First-principles data

gallium zinc oxide (amorphous, 1 Ga per 1 Zn), O atom (bonded to 1 Ga and 3 Zn; 3.84 Å from the defect) at interstitial H (charge +1; as a hydroxyl; nearest metals Ga at 2.3 Å, Zn at 2.4 Å, Zn at 2.5 Å, Ga at 2.7 Å and Ga at 2.8 Å) / HSE06 on r2SCAN geometries (remark: such values missed their lab check; a learned potential made the glass) / quadrupole coupling C_Q of ¹⁷O: 3.85 MHz
Ga2O3 in the amorphous phase, O atom (bonded to 3 Ga; 3.64 Å from the defect) at interstitial H (charge +1; as a hydroxyl; nearest metals Ga at 2.4 Å, Ga at 2.4 Å, Ga at 2.8 Å, Ga at 3.0 Å and Ga at 3.3 Å) / LAK on r2SCAN geometries (remark: such values missed their lab check; a learned potential made the glass) / quadrupole coupling C_Q of ¹⁷O: 6.39 MHz
indium gallium oxide (amorphous, 1 In per 5 Ga), O atom (bonded to 1 In and 2 Ga at 1.83 to 2.20 Å), defect-free quenched configuration #7 / HSE06 on r2SCAN geometries (remark: such values missed their lab check; a learned potential made the glass) / quadrupole coupling C_Q of ¹⁷O: 4.87 MHz
indium gallium oxide (amorphous, 3 In per 1 Ga), O atom (bonded to 3 In and 1 Ga at 1.85 to 2.52 Å), defect-free quenched configuration #7 / HSE06 on r2SCAN geometries (remark: such values missed their lab check; a learned potential made the glass; the sign means little, as η is near 1) / quadrupole coupling C_Q of ¹⁷O: 3.35 MHz
indium zinc oxide (amorphous, 1 In per 2 Zn), O atom (bonded to 1 In and 3 Zn; 2.94 Å from the defect) at an O vacancy with one H 2.9 Å away (charge -1; as H on metal; the missing O was bonded to 1 In and 3 Zn; the metals nearest to the vacant site are Zn at 1.5 Å, Zn at 1.6 Å, Zn at 1.9 Å, In at 2.7 Å and In at 2.9 Å) / LAK on r2SCAN geometries (remark: such values missed their lab check; a learned potential made the glass; metals trap two of the electrons, and in HSE06 such forms are almost never as stable as charge +1) / quadrupole coupling C_Q of ¹⁷O: -1.07 MHz
non-crystalline InGaZnO4 formed by cooling at 270 kelvin per picosecond, O atom (bonded to 1 In, 1 Ga and 2 Zn; 2.87 Å from the defect) at an O vacancy holding one H (charge -1; as H on metal; the missing O was bonded to 1 In, 1 Ga and 2 Zn; nearest metals Ga at 1.7 Å, Zn at 1.9 Å, In at 2.1 Å, Zn at 2.2 Å and Zn at 3.4 Å) / LAK on r2SCAN geometries (remark: such values missed their lab check; a learned potential made the glass; metals trap two of the electrons, and in HSE06 such forms are almost never as stable as charge +1) / quadrupole coupling C_Q of ¹⁷O: 3.08 MHz
gallium zinc oxide (amorphous, 1 Ga per 2 Zn), O atom (bonded to 2 Ga and 1 Zn at 1.84 to 1.98 Å), defect-free quenched configuration #7 / HSE06 on r2SCAN geometries (remark: such values missed their lab check; a learned potential made the glass) / quadrupole coupling C_Q of ¹⁷O: 4.92 MHz
gallium zinc oxide (amorphous, 2 Ga per 1 Zn), O atom (bonded to 2 Ga and 1 Zn; 3.24 Å from the defect) at an O vacancy with one H 2.6 Å away (charge -1; as H on metal; the missing O was bonded to 3 Ga; the metals nearest to the vacant site are Ga at 1.4 Å, Ga at 1.6 Å, Ga at 2.2 Å, Ga at 3.4 Å and Zn at 3.4 Å) / r²SCAN (remark: such values missed their lab check; a learned potential made the glass; metals trap two of the electrons) / quadrupole coupling C_Q of ¹⁷O: 5.62 MHz / field-gradient asymmetry η: 0.63
indium gallium oxide (amorphous, 1 In per 1 Ga), O atom (bonded to 1 In and 2 Ga; to 2 In and 2 Ga without the defect; 2.60 Å from the defect) at an O vacancy (charge +2; the missing O was bonded to 3 In and 1 Ga; nearest metals In at 2.1 Å, Ga at 2.2 Å, In at 2.3 Å, In at 2.6 Å and Ga at 3.4 Å) / HSE06 on r2SCAN geometries (remark: such values missed their lab check; a learned potential made the glass) / quadrupole coupling C_Q of ¹⁷O: 5.21 MHz
indium zinc oxide (amorphous, 2 In per 1 Zn), O atom (bonded to 4 In; 2.62 Å from the defect) at interstitial H (charge -1; as H on metal; nearest metals In at 1.8 Å, In at 1.9 Å, In at 3.0 Å, In at 3.4 Å and Zn at 3.7 Å) / r²SCAN (remark: such values missed their lab check; a learned potential made the glass; usually not the lowest form at this charge; includes a lasting rearrangement of the glass) / quadrupole coupling C_Q of ¹⁷O: -1.29 MHz / field-gradient asymmetry η: 0.44
amorphous In-Ga-Zn oxide (In:Ga:Zn = 10:1:1), O atom (bonded to 3 In and 1 Ga; 3.93 Å from the defect) at an O vacancy with one H 2.6 Å away (charge -1; as H on metal; the missing O was bonded to 3 In; the metals nearest to the vacant site are In at 1.9 Å, In at 2.2 Å, In at 2.3 Å, In at 2.9 Å and Zn at 3.2 Å) / HSE06 on r2SCAN geometries (remark: such values missed their lab check; a learned potential made the glass; it may ionize in a larger cell; metals trap two of the electrons, and in HSE06 such forms are almost never as stable as charge +1) / quadrupole coupling C_Q of ¹⁷O: 1.58 MHz
amorphous In-Ga oxide (In:Ga = 1:2), O atom (bonded to 1 In and 2 Ga at 1.81 to 2.21 Å), defect-free, quenched sample 3 / HSE06 on r2SCAN geometries (remark: such values missed their lab check; a learned potential made the glass) / quadrupole coupling C_Q of ¹⁷O: -4.87 MHz
gallium zinc oxide (amorphous, 1 Ga per 5 Zn), O atom (bonded to 1 Ga and 3 Zn; 3.40 Å from the defect) at an O vacancy holding one H (charge -1; as H on metal; the missing O was bonded to 1 Ga and 3 Zn; nearest metals Ga at 1.7 Å, Zn at 1.8 Å, Zn at 2.3 Å, Zn at 2.6 Å and Zn at 3.1 Å) / r²SCAN (remark: such values missed their lab check; a learned potential made the glass; it may ionize in a larger cell; metals trap two of the electrons, and in HSE06 such forms are almost never as stable as charge +1) / quadrupole coupling C_Q of ¹⁷O: 2.88 MHz / field-gradient asymmetry η: 0.73
amorphous indium gallium zinc oxide with an atomic ratio of In:Ga:Zn = 1:3:6, O atom (bonded to 2 In and 2 Zn; 2.58 Å from the defect) at an O vacancy with one H 2.3 Å away (charge -1; as H on metal; the missing O was bonded to 1 Ga and 3 Zn; the metals nearest to the vacant site are Ga at 1.5 Å, Zn at 1.7 Å, Zn at 1.7 Å, Zn at 2.6 Å and In at 3.4 Å) / LAK on r2SCAN geometries (remark: such values missed their lab check; a learned potential made the glass; metals trap two of the electrons, and in HSE06 such forms are almost never as stable as charge +1) / quadrupole coupling C_Q of ¹⁷O: -1.45 MHz
amorphous indium gallium zinc oxide with an atomic ratio of In:Ga:Zn = 1:4:1, O atom (bonded to 1 In and 2 Ga; 3.53 Å from the defect) at an O vacancy (charge +2; the missing O was bonded to 1 In and 2 Ga; nearest metals Ga at 2.1 Å, In at 2.1 Å, Ga at 2.6 Å, Ga at 3.0 Å and In at 3.5 Å) / LAK on r2SCAN geometries (remark: such values missed their lab check; a learned potential made the glass) / quadrupole coupling C_Q of ¹⁷O: 4.91 MHz
indium zinc oxide (amorphous, 5 In per 1 Zn), O atom (bonded to 3 In and 1 Zn; 3.99 Å from the defect) at an O vacancy (charge 0; the missing O was bonded to 3 In; nearest metals In at 1.8 Å, In at 1.9 Å, In at 2.2 Å, Zn at 3.4 Å and Zn at 3.5 Å) / HSE06 on r2SCAN geometries (remark: such values missed their lab check; a learned potential made the glass; it may ionize in a larger cell; includes a lasting rearrangement of the glass; the sign means little, as η is near 1) / quadrupole coupling C_Q of ¹⁷O: -2.87 MHz
amorphous In-Zn oxide (In:Zn = 1:5), O atom (bonded to 1 In and 3 Zn; 3.83 Å from the defect) at an O vacancy (charge +2; the missing O was bonded to 2 In and 2 Zn; nearest metals Zn at 2.0 Å, In at 2.4 Å, Zn at 2.6 Å, In at 2.9 Å and Zn at 3.3 Å) / LAK on r2SCAN geometries (remark: such values missed their lab check; a learned potential made the glass) / quadrupole coupling C_Q of ¹⁷O: -2.20 MHz
amorphous indium gallium zinc oxide with an atomic ratio of In:Ga:Zn = 4:1:1, O atom (bonded to 2 In, 1 Ga and 1 Zn; 3.67 Å from the defect) at an O vacancy (charge 0; the missing O was bonded to 2 In and 1 Ga; nearest metals Ga at 1.6 Å, In at 1.8 Å, In at 2.5 Å, In at 3.3 Å and In at 3.5 Å) / r²SCAN (remark: such values missed their lab check; a learned potential made the glass) / quadrupole coupling C_Q of ¹⁷O: -2.01 MHz / field-gradient asymmetry η: 0.71
amorphous indium gallium zinc oxide with an atomic ratio of In:Ga:Zn = 1:2:1, O atom (bonded to 2 Ga and 1 Zn; 2.83 Å from the defect) at an O vacancy with one H 3.9 Å away (charge -1; as H on metal; the missing O was bonded to 1 In and 2 Ga; the metals nearest to the vacant site are In at 1.4 Å, Ga at 1.7 Å, Zn at 2.2 Å, Ga at 2.8 Å and Zn at 3.6 Å) / r²SCAN (remark: such values missed their lab check; a learned potential made the glass; metals trap two of the electrons, and in HSE06 such forms are almost never as stable as charge +1) / quadrupole coupling C_Q of ¹⁷O: 4.10 MHz / field-gradient asymmetry η: 0.57
indium gallium oxide (amorphous, 2 In per 1 Ga), O atom (bonded to 2 In and 1 Ga at 1.84 to 2.13 Å), defect-free quenched configuration #8 / HSE06 on r2SCAN geometries (remark: such values missed their lab check; a learned potential made the glass) / quadrupole coupling C_Q of ¹⁷O: 6.39 MHz
indium zinc oxide (amorphous, 1 In per 1 Zn), O atom (bonded to 2 In and 2 Zn; 3.35 Å from the defect) (the higher in coupling of 2 such) at an O vacancy (charge 0; the missing O was bonded to 1 In and 2 Zn; nearest metals Zn at 1.7 Å, In at 1.8 Å, Zn at 2.3 Å, Zn at 3.4 Å and Zn at 3.5 Å) / HSE06 on r2SCAN geometries (remark: such values missed their lab check; a learned potential made the glass; the structure isn't a minimum in HSE06) / quadrupole coupling C_Q of ¹⁷O: 2.90 MHz
amorphous indium gallium zinc oxide with an atomic ratio of In:Ga:Zn = 2:1:2, O atom (bonded to 1 In and 2 Ga; 3.89 Å from the defect) at interstitial H (charge +1; as a hydroxyl; nearest metals Zn at 2.5 Å, Zn at 2.5 Å, Ga at 2.5 Å, In at 2.7 Å and In at 3.2 Å) / LAK on r2SCAN geometries (remark: such values missed their lab check; a learned potential made the glass) / quadrupole coupling C_Q of ¹⁷O: 5.21 MHz
amorphous indium gallium zinc oxide with an atomic ratio of In:Ga:Zn = 5:1:3, O atom (bonded to 3 In and 1 Zn; 2.99 Å from the defect) at an O vacancy (charge +2; the missing O was bonded to 2 In and 2 Zn; nearest metals In at 2.1 Å, Zn at 2.4 Å, In at 2.5 Å, Zn at 2.7 Å and Zn at 2.9 Å) / LAK on r2SCAN geometries (remark: such values missed their lab check; a learned potential made the glass; includes a lasting rearrangement of the glass) / quadrupole coupling C_Q of ¹⁷O: -1.78 MHz
amorphous indium gallium zinc oxide with an atomic ratio of In:Ga:Zn = 2:3:1, O atom (bonded to 1 In, 1 Ga and 2 Zn; 2.62 Å from the defect) at interstitial H (charge +1; as a hydroxyl; nearest metals Ga at 2.5 Å, In at 2.6 Å, Zn at 2.7 Å, In at 2.8 Å and Ga at 2.8 Å) / r²SCAN (remark: such values missed their lab check; a learned potential made the glass) / quadrupole coupling C_Q of ¹⁷O: 2.01 MHz / field-gradient asymmetry η: 0.15